First-principles data

Bi₂LaRh₂ (space group #11) by DFT (r2SCAN) (remark: elastically unstable) → single-crystal elastic constant C46 -8.0 GPa
monoclinic thallium gallium disulfide (space group #15) by r²SCAN+rVV10 → single-crystal elastic constant C11 57.1 GPa, single-crystal elastic constant C12 35.1 GPa, single-crystal elastic constant C13 28.2 GPa, single-crystal elastic constant C22 57.0 GPa, single-crystal elastic constant C23 28.1 GPa, single-crystal elastic constant C33 59.7 GPa
B₆Rh₈Sr₃ (space group #69) by DFT (r2SCAN) → single-crystal elastic constant C11 328 GPa, single-crystal elastic constant C12 99.7 GPa, single-crystal elastic constant C13 98.3 GPa, single-crystal elastic constant C22 268 GPa, single-crystal elastic constant C23 115 GPa, single-crystal elastic constant C33 352 GPa
NiCu2Au2 (space group C2/m) by DFT (r2SCAN) → single-crystal elastic constant C44 50.3 GPa, single-crystal elastic constant C55 39.6 GPa, single-crystal elastic constant C66 71.2 GPa, single-crystal elastic constant C15 23.6 GPa, single-crystal elastic constant C25 -9.9 GPa, single-crystal elastic constant C35 -10.6 GPa
ordered PtTe₀.₅Se₁.₅ (space group #12) by r²SCAN+rVV10 → single-crystal elastic constant C11 47.1 GPa, single-crystal elastic constant C12 31.0 GPa, single-crystal elastic constant C13 40.3 GPa, single-crystal elastic constant C22 136 GPa, single-crystal elastic constant C23 30.0 GPa, single-crystal elastic constant C33 60.7 GPa
Fe3Co2Ir3 (space group Pmmm) by DFT (r2SCAN) → single-crystal elastic constant C44 155 GPa, single-crystal elastic constant C55 152 GPa, single-crystal elastic constant C66 45.9 GPa
C₁₈H₂₈N₂O₂ (space group #2) by r²SCAN+rVV10 → single-crystal elastic constant C44 5.7 GPa, single-crystal elastic constant C55 11.8 GPa, single-crystal elastic constant C66 9.6 GPa, single-crystal elastic constant C14 2.7 GPa, single-crystal elastic constant C15 1.7 GPa, single-crystal elastic constant C16 2.9 GPa
Bi₄CuLa₂ (space group #115) by r²SCAN+rVV10 → single-crystal elastic constant C11 110 GPa, single-crystal elastic constant C12 55.2 GPa, single-crystal elastic constant C13 36.2 GPa, single-crystal elastic constant C33 83.2 GPa, single-crystal elastic constant C44 29.0 GPa, single-crystal elastic constant C66 51.1 GPa
FeLa₂N₃ (space group #15) by DFT (r2SCAN) → single-crystal elastic constant C11 159 GPa, single-crystal elastic constant C12 80.3 GPa, single-crystal elastic constant C13 77.5 GPa, single-crystal elastic constant C22 240 GPa, single-crystal elastic constant C23 104 GPa, single-crystal elastic constant C33 258 GPa
C₁₃H₁₅AlN₂ (space group #2) by r²SCAN+rVV10 → single-crystal elastic constant C45 2.7 GPa, single-crystal elastic constant C46 -0.5 GPa, single-crystal elastic constant C56 1.9 GPa
C₂₂H₃₂N₂NiO₁₀ (space group #1) by r²SCAN+rVV10 → single-crystal elastic constant C44 8.6 GPa, single-crystal elastic constant C55 9.3 GPa, single-crystal elastic constant C66 6.6 GPa, single-crystal elastic constant C14 -1.7 GPa, single-crystal elastic constant C15 -2.9 GPa, single-crystal elastic constant C16 -1.4 GPa
CuFe5(PO4)6 (space group R3) by r²SCAN+U → single-crystal elastic constant C15 1.3 GPa